RbIBr2 in No. 166 / r2SCAN / conduction-band effective mass 0.90 m_e
C10H4N2S2 in No. 14, +1% biaxial strain in the (010) plane / r2SCAN+D3(BJ) / conduction-band effective mass 2.45 m_e
CdBH5 in C2/c, -1.5% biaxial strain in the (001) plane, other dimensions held / HSE06 / conduction-band effective mass 0.60 m_e
ordered AlP0.25As0.25Sb0.5 in No. 8, -3% uniaxial strain along [001] / HSE06 / conduction-band effective mass 0.35 m_e
GaB2P3 in No. 44 / r2SCAN / conduction-band effective mass 0.32 m_e
PbCaSn2O6 in No. 123 / mBJ / conduction-band effective mass 0.30 m_e
CsAsH in No. 12 / SCAN / conduction-band effective mass 0.46 m_e
CsKH2Br4 in I422 / HSE06 / conduction-band effective mass 0.37 m_e
chalcopyrite MgSiP2, +1% uniaxial strain along [100] / rSCAN / conduction-band effective mass 0.35 m_e
Ga4AlBN6 in P3m1 / PBEsol / conduction-band effective mass 0.23 m_e
CS2 in P42/mnm, at 2 GPa / HSE06 / conduction-band effective mass 0.80 m_e
ordered Sc0.5Al0.25Ga0.25N in No. 6, at 20 GPa / SCAN+rVV10 / conduction-band effective mass 0.60 m_e
CaZn2O3 in No. 59 / r2SCAN / conduction-band effective mass 0.31 m_e
C5H8Te3 in No. 15 / r2SCAN+D3(BJ) / conduction-band effective mass 0.93 m_e
ordered PbMg3Se2Te1.5S0.5 in No. 42, -2% biaxial strain in the (001) plane / r2SCAN / conduction-band effective mass 0.42 m_e
IrBiSe in P213, +0.8% uniaxial strain along [111] / r2SCAN / conduction-band effective mass 0.34 m_e
AuCl3 in No. 14, +2% biaxial strain in the (001) plane / rev-vdW-DF2 / conduction-band effective mass 1.79 m_e
MnGeO2 in No. 36, +2% biaxial strain in the (010) plane, other dimensions held / rev-vdW-DF2 / conduction-band effective mass 0.39 m_e
Ba2SnWS6 in No. 31 / PBEsol (remark: doubtful: the gap is so narrow that the bands may be inverted) / conduction-band effective mass 1.44 m_e
Cs2NaLaF6 in No. 87 / HSE06 / conduction-band effective mass 0.46 m_e
2H-ScCuO2, +0.75% uniaxial strain along [0001] / HLE17 (remark: doubtful) / conduction-band effective mass 0.74 m_e
Li2SnBr6 in No. 162 / LDA+SOC / conduction-band effective mass 0.40 m_e
AlN, +3% shear strain between [1-100] and [11-20] / HSEsol / conduction-band effective mass 0.30 m_e
SnClF3 in No. 63, at 3 GPa / LDA / conduction-band effective mass 0.40 m_e
ZnHfS3 in No. 148, at 6 GPa / PBEsol / conduction-band effective mass 0.64 m_e
MgZrCoIn in No. 216, on the lattice of MgZrIrIn / optB86b-vdW / conduction-band effective mass 1.28 m_e
CsHgGaF6 in No. 149 / LDA / conduction-band effective mass 0.73 m_e
PbMgS2 in No. 122 / HSE06 / conduction-band effective mass 0.48 m_e
H2GaCl5 in P1 / LDA / conduction-band effective mass 0.93 m_e
Ga7N2P5 in I-4m2, +0.75% uniaxial strain along [001] / PBEsol / conduction-band effective mass 0.08 m_e
In2Te2S3 in C2/m / PBEsol+D3 (remark: doubtful: it relaxed to a cell whose proportions differ from the given one's by over 8%) / conduction-band effective mass 0.11 m_e
C6Al2Cl10N2S4 in P-1 / HSE06+D3(BJ) / conduction-band effective mass 2.32 m_e